{"formula": "Si: silicon with 3 Si and 1 H added, in charge state +1, structure 81523a", "xc": "PBEsol", "energy difference ΔE with respect to the starting configuration [eV]": 0.73}